First-principles data

CoK6Se4 (P63mc); r²SCAN+rVV10; mean on site force constant (K) 33 N/m; mean on site force constant (Co) 98 N/m; mean on site force constant (Se) 67 N/m
PdHg2Rb2Cl8 (C2/m); r²SCAN+rVV10; mean on site force constant (Rb) 30 N/m; mean on site force constant (Hg) 131 N/m; mean on site force constant (Pd) 231 N/m; mean on site force constant (Cl) 77 N/m
MgKP (P4/nmm); r²SCAN; mean on site force constant (K) 31 N/m; mean on site force constant (Mg) 95 N/m; mean on site force constant (P) 99 N/m
ScYLa2S6 (P21/c); r²SCAN; mean on site force constant (La) 103 N/m; mean on site force constant (Y) 154 N/m; mean on site force constant (Sc) 135 N/m; mean on site force constant (S) 100 N/m